Calculations on a (11-20)-oriented rhombohedral FePd3 surface (R-3m) (4.1 Å thick film) with HSE06 hybrid DFT yield a calculated Eg of 0.0 eV. Measurements on bulk FePd3 (Pm-3m) find a band gap of 0 eV (a metal, no gap). Calculations on a (11-20)-oriented trigonal ordered In0.5Al0.5As surface (P3m1) (4.1 Å thick film) with HLE16 yield a calculated Eg of 2.5 eV. Calculations on Cu2AlGaS4 (C2) with HSE06 hybrid DFT (remark: doubtful: two programs disagree under PBEsol) yield a calculated Eg of 2.6 eV. With mBEEF, we obtain for the (10-10) surface of Pb2CdSe3 (P-3m1) (7.3 Å film) a calculated Eg of 1.2 eV. Calculations on monoclinic VPt3S2Se6 (Pm) with HSE12s yield a calculated Eg of 0.0 eV. With r2SCAN meta-GGA, we obtain for a (110)-oriented tetragonal Co5Pd surface (P4/mmm) (3.6 Å thick film) a calculated Eg of 0.0 eV. With HISS, we obtain for the (101) surface of Ta4VGe3 (I4/mcm) (11.1 Å film) a calculated Eg of 0.0 eV. Calculations on a (100)-oriented orthorhombic SrNi4P2 surface (Cmmm) (9.7 Å thick film) with HSE06 hybrid DFT yield a calculated Eg of 0.0 eV.